Simulation summary

PBEsol run on Si diffusion along the (21-31) twin boundary in hcp Ru (remark: the same calculation in r2SCAN missed its lab check) finished: migration energy of the Si–vacancy pair on Ru sites along [-12-1-3] = 1.49 eV, migration barrier of the pair of substitutional Si and a vacancy on Ru sites (in the plane, perpendicular to [-12-1-3]) = 2.04 eV, Si interstitial/interstitialcy migration energy, [-12-1-3] direction = 1.81 eV, migration barrier of the Si interstitial or interstitialcy (in the plane, perpendicular to [-12-1-3]) = 2.27 eV
harmonic transition-state theory on optB88-vdW//rev-vdW-DF2 run on the reaction Ni(C2H5)Cl* → Ni(C2H4)Cl* + H* on Al-terminated Ni2Al3(10-11) (remark: the same calculation in rev-vdW-DF2 missed its lab check on barriers; the barrier may be too low, as DFT didn't follow the whole path) finished: log10 k_f(200 °C) in s⁻¹ = 9.3, log10 k_f(300 °C) in s⁻¹ = 9.9, log10 k_f(400 °C) in s⁻¹ = 10.4
LAK on r2SCAN geometries run on amorphous ternary oxide containing gallium and zinc in a mole ratio of 5 to 1, Ga atom (bonded to 4 O; 3.97 Å from the defect) (the lower in coupling of 2 such) at an O vacancy (charge 0; the missing O was bonded to 3 Ga and 1 Zn; nearest metals Ga at 1.6 Å, Ga at 1.8 Å, Ga at 2.1 Å, Zn at 2.7 Å and Ga at 3.5 Å) (remark: such values missed their lab check; a learned potential made the glass) finished: ⁷¹Ga quadrupole coupling constant (C_Q) = 21.3 MHz
optB88-vdW//rev-vdW-DF2 run on reaction Ti(CH3)Cl3* → Ti(CH2)Cl3* + H* on Al-terminated γ-TiAl(110) precovered with 8.8 CH3 per nm², 1.37 nm² cell (remark: the same calculation in rev-vdW-DF2 missed its lab check on clean surfaces' barriers; the layer has a lower arrangement that the search missed; the surface itself rearranges; the search may have missed a lower arrangement of the layer; may include a further rebuilding of the surface; the layer is metastable; only an estimate, as no saddle converged) finished: transition-state destabilisation relative to the clean surface, both energies referenced to the gas (positive = less stable) = 1.28 eV
B2GP-PLYP-D3(BJ)//ωB97X-D3(BJ) run on the gas-phase ion-pair formation e⁻ + Pt(CO)3(CNMe) → Pt(CO)2(CNMe)⁻ + CO⁺ + e⁻, CNMe: methyl isocyanide (remark: not checked against measurements) finished: 0 K thermochemical threshold energy = 13.94 eV
r2SCAN run on amorphous ternary oxide containing indium and gallium in a mole ratio of 1 to 1, Ga atom (bonded to 6 O; 2.93 Å from the defect) at interstitial H (charge -1; as H on metal; nearest metals Ga at 1.7 Å, In at 1.9 Å, Ga at 2.9 Å, Ga at 3.0 Å and In at 3.5 Å) (remark: not checked against measurements; a learned potential made the glass; usually not the lowest form at this charge; without the cell's charged background, about 0.2 eV higher per unit of positive charge; with the core hole its sign may differ) finished: Ga 1s BE shift (initial state only) vs. mean Ga BE of the defect-free film = -0.49 eV, initial-state gallium 1s core-electron binding energy minus that of the same atom without the defect = -0.03 eV
LDA run on AlN in the flat-layer P6_3/mmc-type hexagonal structure (planarity imposed), cation sites 6.25% occupied by Zr and 2.08% vacant for charge neutrality, clamped to the wurtzite phase's (0001) plane at -3% biaxial strain, one quasi-random Al44Zr3N48 cell (remark: not checked against measurements) finished: cell parameter a = 3.040 Å, c lattice parameter = 4.577 Å
PW6B95-D3(BJ)//ωB97X-D3(BJ) run on protolytic ligand exchange Hf(N(CH3)2)4 + N2H4 → Hf(N(CH3)2)3(NH2NH) + HN(CH3)2 in the gas phase (remark: the same calculation in ωB97M-V missed its lab check on activation energies) finished: activation enthalpy ΔH‡ at 298 K for the singlet pathway from isolated reactants = -20.0 kJ/mol
HSE06 run on cubic BAs in F-43m, Br on As's site finished: emission bandwidth at room temperature for hole capture by a center of charge 0 = 0.22 eV
rev-vdW-DF2//r2SCAN+rVV10 run on a-AlF3, ligand transfer F* + B(CH3)3 → CH3* + BF(CH3)2, which hands CH3 to a top Al atom (originally bonded to 5 F), 1.39 nm² cell (remark: not checked against measurements; one site of one small amorphous model) finished: energy of adsorption before the reaction step (negative if bound) = -0.49 eV, ΔE (separated reactants → separated products) = 0.24 eV, ΔE_rxn (separated reactants → adsorbed products, before desorption) = -0.09 eV, desorption energy of the volatile product = 0.33 eV
HSE06 run on aluminum nitride, Be-for-Al substitution paired with a Zn-for-Al substitution, charge -1, spin 1/2, about Cs symmetry, nucleus: Al with 4 N at 1.87 to 1.90 Å, 1.9 Å from the atom with the most spin, mean of 2 alike (remark: the isotropic part lacks core polarization) finished: ²⁷Al principal hyperfine constant A_ii (smallest in magnitude) = -23.7 MHz, intermediate-magnitude principal value of the ²⁷Al hyperfine tensor = -26.3 MHz, principal ²⁷Al hyperfine coupling of largest magnitude = -26.7 MHz
HSE06 (relaxed in HSE06) run on H interstitial in amorphous In-Sn-O (In:Sn = 9:1), mean over sites, Fermi level at the conduction band minimum, against ½H2 (remark: a learned potential made the glass; not checked against measurements) finished: defect formation energy E^f[X^q] for q = +1 = -1.23 eV, energy of formation at charge -1, taking only the hydride form for charge -1 = 1.72 eV
transition-state theory on ωB97M-V//r2SCAN+rVV10 run on hydroxylated monoclinic ZrO2(001), with 7.5 bridging OH per nm², reaction O-H* + AlCl3 → O-AlCl2* + HCl (first ligand exchange), 1.07 nm² cell (remark: r2SCAN+rVV10 missed its lab check on barriers; a higher saddle may lie on the way; a lower path may exist) finished: log10 of the rate constant in s⁻¹ from the adsorbed state at 100 °C = 1.2, log10 of the rate constant in s⁻¹ from the adsorbed state at 200 °C = 3.9, log10 of the rate constant in s⁻¹ from the adsorbed state at 300 °C = 5.7, log10 of the rate constant in s⁻¹ from the adsorbed state at 400 °C = 7.0
ωB97M-V/SMD//B3LYP-D4 run on breaking of the silicon-silicon bond in Si(SiH3)(OH)2-SiH3 (a molecular model of silicon) by HF under aqueous conditions, no further explicit waters, etchant at 1 mol/L, direct path with no adduct (remark: this method missed its lab check; the change with temperature is unreliable) finished: Gibbs free energy of activation ΔG‡ at 80 °C for the greatest climb from the reactants or any previously reached minimum = 158.8 kJ/mol, decadic logarithm of the Eyring–Polanyi rate per bond in s⁻¹ at 80 °C with etchant at 1 mol dm⁻³ = -10.6
HSE06 run on 2H-MoSe2 in P63/mmc, Ce on Mo's site (remark: not checked against measurements) finished: zero-phonon line for electron capture in charge state -1 = 0.72 eV, lattice relaxation energy for electron capture by the -1 charge state = 0.07 eV, luminescence peak if a centre of charge -1 captures an electron radiatively = 0.65 eV, full width at half maximum of the emission band at room temperature for electron capture at charge -1 = 0.14 eV
r2SCAN ΔSCF on r2SCAN+rVV10 geometries run on non-crystalline SiO2 carrying 4.1 OH per nm² of surface, C atom (in C5H5Zr; bonded to H, 2 C and Zr; one of 5 alike) of the adsorbed product of the step O-H* + (O)2Zr(C5H5)(NMe2)* → (O)3Zr(C5H5)* + HNMe2 (earlier: ZrCp(NMe2)3 binds at O-H and loses NMe2 as HNMe2, then the grafted group loses NMe2 as HNMe2 to another O-H), coverage 0.69 per nm² (remark: its lab check passed, but had no case like this; one small patch, and a learned potential made the glass; the surface is metastable, as it has a lower form; the product may have lower forms) finished: C 1s core-level binding energy (CLBE, from the surface's pre-adsorption vacuum level, aligned to one measured peak) = 290.54 eV
rev-vdW-DF2 run on CH3 adsorbed on Si-terminated MnP-type RhSi(011) (axes b < a < c) precovered with 4.4 PF3 per nm², 1.58 nm² cell finished: shortest C-Si distance (adsorbate C, surface Si) = 1.89 Å, d_C–H of the adsorbed species = 1.10 Å
ωB97M-V/C-PCM//B3LYP-D4 run on transformation of SiF3(CH2F) plus H2O into CH3F plus SiF3(OH) under aqueous conditions, undissociated molecules at 1 mol/L in pure water, no explicit solvent (remark: checked against only a few measurements) finished: reaction free energy at 25 °C = -129.6 kJ/mol
PBEsol ΔSCF on r2SCAN+rVV10 geometries run on bare GaAs(110), C atom (bonded to H, 2 C and Pt) of intact adsorbed Pt(MeCp)Me3, coverage 0.74 per nm² (remark: its lab check passed, but had no case like this; partly dissociated, with a bond stretched by over 18%) finished: C 1s core-level binding energy (CLBE, from the surface's pre-adsorption vacuum level, aligned to one measured peak) = 289.00 eV
G0W0@ωB97X-D3(BJ)//ωB97X-D3(BJ) run on gaseous SiF3(NEtMe), name: (ethylmethylamino)trifluorosilane finished: BE of occupied level 1 (levels counted from the highest, degeneracies grouped) = 9.7 eV, BE of occupied level 2 (levels counted from the highest, degeneracies grouped) = 12.8 eV, BE of occupied level 3 (levels counted from the highest, degeneracies grouped) = 13.3 eV, BE of occupied level 4 (levels counted from the highest, degeneracies grouped) = 13.8 eV, BE of occupied level 5 (levels counted from the highest, degeneracies grouped) = 14.4 eV, BE of occupied level 6 (levels counted from the highest, degeneracies grouped) = 14.9 eV
LAK on r2SCAN geometries run on amorphous In-Ga-Zn-O (In:Ga:Zn = 4:1:1), O atom (bonded to 3 In and 1 Zn; 2.65 Å from the defect) at an O vacancy holding two H (charge 0; as two H on metals; the missing O was bonded to 3 In; nearest metals In at 2.1 Å, In at 2.2 Å, In at 2.2 Å, In at 3.0 Å and In at 3.4 Å) (remark: such values missed their lab check; a learned potential made the glass) finished: ¹⁷O QCC (C_Q) = -1.31 MHz
r2SCAN-D4//ωB97X-D3(BJ) run on reaction of Al(CH3)(OH)2 with H2O to form Al(OH)3 and CH4 in the gas phase (remark: the same calculation in ωB97M-V missed its lab check on activation energies) finished: activation enthalpy ΔH‡ at 298 K for the singlet pathway from isolated reactants = -22.6 kJ/mol
rev-vdW-DF2//r2SCAN+rVV10 run on N adatom on amorphous Ta2O5 with 4.7 OH/nm², coverage 0.79 per nm² (remark: not checked against measurements; one small patch, and a learned potential made the glass; the surface is metastable, as it has a lower form; a bond of the surface opens) finished: E_ads (negative for stable adsorption) = -1.89 eV, ΔE_ads relative to ½ N2(g) = 3.27 eV
r2SCAN run on α-Al2O3 in R-3c, Y on Al's site next to Y on Al's site, charge 0, atom: Y with 7 O at 2.06 to 3.04 Å, part of the defect finished: Y Bader charge q (ground state) = 2.17 e